DFT results

With DFT (r2SCAN), we obtain for Zr2NiZn3 in P63/mmc a total magnetic moment per atom of 0.33 μB per atom.
With DFT (r2SCAN), we obtain for FeRh2Al8 in Immm a total magnetic moment per atom of 0.00 μB per atom.
Calculations on MgCoTeO6 in P312 with r²SCAN+U yield a total magnetic moment per atom of 0.00 μB per atom.
Calculations on PbPdNpO6 in P-31c with DFT (r2SCAN) yield a total magnetic moment per atom of 0.00 μB per atom.
Calculations on Co6AlSi in P4/mmm with DFT (r2SCAN) yield a total magnetic moment per atom of 1.13 μB per atom.
With DFT (r2SCAN), we obtain for La6In2O in Fm-3m a total magnetic moment per atom of 0.00 μB per atom.
With DFT (r2SCAN), we obtain for MnFeRuSi in F-43m a total magnetic moment per atom of 0.00 μB per atom.
Calculations on Rb2Pd3US6 in Fmmm with DFT (r2SCAN) yield a total magnetic moment per atom of 0.17 μB per atom.
With DFT (r2SCAN), we obtain for Zr5NbPd4 in P4/mmm a total magnetic moment per atom of 0.04 μB per atom.
With DFT (r2SCAN), we obtain for Co3Ni3Pt in P63/m a total magnetic moment per atom of 1.20 μB per atom.
With DFT (r2SCAN), we obtain for Cs3YF7 in Cm a total magnetic moment per atom of 0.09 μB per atom.
With DFT (r2SCAN), we obtain for Mg3MoN3 in Cmcm a total magnetic moment per atom of 0.00 μB per atom.
Calculations on Sc2S in P63mc with DFT (r2SCAN) yield a total magnetic moment per atom of 0.06 μB per atom.
With DFT (r2SCAN), we obtain for CaLa12Co6 in Im-3 a total magnetic moment per atom of 0.03 μB per atom.
Calculations on ScTiCo2 in P4/mmm with DFT (r2SCAN) yield a total magnetic moment per atom of 0.28 μB per atom.
Calculations on Ag3CuSb3Se8 in R-3m with DFT (r2SCAN) yield a total magnetic moment per atom of 0.08 μB per atom.
With r²SCAN+U, we obtain for Na6MnO4 in P63mc a total magnetic moment per atom of 0.45 μB per atom.
Calculations on Ba4Ir2CuZn in P-6m2 with r²SCAN+rVV10 yield a total magnetic moment per atom of 0.00 μB per atom.
With r²SCAN+U, we obtain for Cs2NpCl4F2 in I4/mmm a total magnetic moment per atom of 0.33 μB per atom.
Calculations on La7NBr12 in R-3 with r²SCAN+rVV10 yield a total magnetic moment per atom of 0.10 μB per atom.
Calculations on Mn2NiSi in I-4m2 with DFT (r2SCAN) yield a total magnetic moment per atom of 0.08 μB per atom.
With r²SCAN+rVV10, we obtain for Rb2ReBr4F2 in C2/m a total magnetic moment per atom of 0.00 μB per atom.
Calculations on TlRuOCl4 in C2/m with r²SCAN+rVV10 yield a total magnetic moment per atom of 0.00 μB per atom.
Calculations on TlFe3F9 in Amm2 with r²SCAN+U yield a total magnetic moment per atom of 0.00 μB per atom.
Calculations on Mn2Pd9Ag in P4/mmm with DFT (r2SCAN) yield a total magnetic moment per atom of 0.00 μB per atom.
Calculations on Sr6MgAl2 in Immm with DFT (r2SCAN) yield a total magnetic moment per atom of 0.09 μB per atom.
Calculations on Ga2PuBr5 in Fmmm with r²SCAN+rVV10 yield a total magnetic moment per atom of 0.00 μB per atom.
With DFT (r2SCAN), we obtain for Ti3TaCo4 in R-3m a total magnetic moment per atom of 0.58 μB per atom.
Calculations on UVB4 in Pbam with DFT (r2SCAN) yield a total magnetic moment per atom of 0.00 μB per atom.
Calculations on CoTeSe2 in C2/m with DFT (r2SCAN) yield a total magnetic moment per atom of 0.00 μB per atom.
With DFT (r2SCAN), we obtain for Mn2Pt3Cu in Pmmm a total magnetic moment per atom of 0.00 μB per atom.
With DFT (r2SCAN), we obtain for WCrB2 in Amm2 a total magnetic moment per atom of 0.00 μB per atom.